* WRu3NiSi5 (P4mm): OFR2 calculated band-gap energy 0.00 eV
* CaLaPd2Si4 (#38): hybrid DFT (HSE06) calculated band-gap energy 0.00 eV
* C22H4F8O2 (P-1), at 2 GPa: HSE06+D3(BJ) calculated band-gap energy 2.45 eV
* AgCdHgBSe4 (#82): DFT (LDA) calculated band-gap energy 0.00 eV
* Zr4NiGaN2 (#187): BEEF-vdW calculated band-gap energy 0.00 eV
* UAs2 (#62), +3.6% biaxial strain in the (100) plane, other dimensions held: hybrid DFT (HSE06) calculated band-gap energy 0.00 eV [lab value: unstrained UAs2 (P4/nmm): band gap 0 eV (a metal, no gap)]
* Zn4Cd6SeSTe8 (#1), -0.5% biaxial strain in the (001) plane: hybrid DFT (HSE06) calculated band-gap energy 1.64 eV
* ZrTa4Mo (#38), -1.5% biaxial strain in the (010) plane: DFT (PBEsol) calculated band-gap energy 0.00 eV
* Rh3Ni3Cu2Al8 (#123): DFT (r2SCAN) calculated band-gap energy 0.00 eV
* Mg2NCl (#187): hybrid DFT (HSE06) calculated band-gap energy 0.00 eV
* CuGe2As3 (Cc), at 2 GPa: hybrid DFT (HSE06) calculated band-gap energy 0.27 eV
* BaAgPS4 (I-4): hybrid DFT (HSE06) calculated band-gap energy 3.63 eV
* Sc6PtTe2 (P-62m): hybrid DFT (HSE06) calculated band-gap energy 0.00 eV
* Hf4AlC2Se (#187): rSCAN calculated band-gap energy 0.00 eV
* NbIr (#123): SCAN calculated band-gap energy 0.00 eV [lab value: NbIr (phase not stated): band gap 0 eV (a metal, no gap)]
* Mo3Co2NiSi3 (P3m1), -1% uniaxial strain along [1-100]: hybrid DFT (HSE06) calculated band-gap energy 0.00 eV
* Y2Cu2Se (P-6m2): DFT (LDA) calculated band-gap energy 0.00 eV
* PbSnS2 (#38), +1% biaxial strain in the (001) plane: hybrid DFT (HSE06) calculated band-gap energy 1.19 eV [lab value: unstrained PbSnS2 (Pnma): optical gap 1.05 eV]
* Zr4S5Se2Te (P3m1), at 8 GPa: HSEsol calculated band-gap energy 0.00 eV
* ZrPd3 (#221): DFT (PBEsol) calculated band-gap energy 0.00 eV
* Sr4Rh3P (#25): DFT (PBEsol) calculated band-gap energy 0.00 eV
* MgCu2-type PuNi2: optB86b-vdW+SOC calculated band-gap energy 0.00 eV
* C3H9ClGe (#11), at 4 GPa: HISS+SOC calculated band-gap energy 7.46 eV
* VNO2F6 (#65): rMS-RPBEl calculated band-gap energy 3.60 eV